r2SCAN+D4 predicts that Rb2SCl6 [Fm-3m, no. 225] (+1% uniaxial strain along [111]) has a lowest optical phonon at the zone centre (negative if imaginary) of 54.76 cm⁻¹, a mean electronic relative permittivity of 3.522, a long-wavelength refractive index (mean over directions) of 1.877 and a birefringence (extraordinary less ordinary index) of -0.010.
PET-MAD-S 1.6 (machine-learned potential) predicts that La2LiCuZn4 [Amm2, no. 38] has a volume of 19.4 Å³/atom.
DFT (LDA) predicts that Zn3Ga2Se6 [R3] (+2% uniaxial strain along [0001], other dimensions held) has an energy relative to the unstrained cell of 2.831 meV/atom and a uniaxial stress, positive in tension of 2.229 GPa.
DFT (LDA) predicts that CaSnAs2 [I-42d, no. 122] has a lowest optical phonon at the zone centre (negative if imaginary) of 60.01 cm⁻¹.
DFT (LDA) gives TaMnRu2 [P4/mmm] a calculated band gap of 0.00 eV.
DFT-HSE06 gives TiV2CN2 [Cm] a density of states within about 0.2 eV of the Fermi level of 0.234 states/eV per atom.
HISS+SOC predicts that Au6Pd [P4/mmm, no. 123] has a calculated band gap of 0.00 eV.
DFT-r2SCAN predicts that Cu2Ga2TeSe3 [C2, no. 5] has a mean distance from Se to its 4 nearest neighbours of 2.435 Å and a mean distance from Te to its 4 nearest neighbours of 2.576 Å.
PET-OMat-S (machine-learned potential) gives Fe5Al4Si [P4/mmm, no. 123] (+1.5% biaxial strain in the (110) plane) an energy relative to the unstrained cell of 5.527 meV/atom and a mean in-plane stress, positive in tension of 4.898 GPa.
rSCAN predicts that Hg4S3Te [Cm] has a calculated band gap of 0.00 eV.
DFT-PBEsol gives CsBaBr3 [Pnma, no. 62] an electron effective mass of 0.35 m_e.
DFT (LDA) predicts that CoTi [P4/mmm, no. 123] (on the lattice of CoMn) (remark: doubtful) has a density of states within about 0.4 eV of the Fermi level of 1.576 states/eV per atom and a spin polarisation near the Fermi level of -3.98 %.
GFN1-xTB (tight binding) gives GeSi5C6 [Pmm2] a volume of 11.4 Å³/atom.
DFT-r2SCAN predicts that AlIn5N6 [R3, no. 146] has a bulk modulus of 149 GPa.
PET-MAD-S 1.6 (machine-learned potential) predicts that Ag3Pt [I4/mmm, no. 139] has an elastic constant C44 of 51.64 GPa, a Poisson's ratio (Hill average) of 0.364, a longitudinal speed of sound in a polycrystal of 3.502 km/s, a transverse speed of sound in a polycrystal of 1.618 km/s and an elastic Debye temperature of 212.3 K.
DFT-PBEsol predicts that Cu2HgSnSTe2Se [Cm, no. 8] has a bulk modulus of 58 GPa.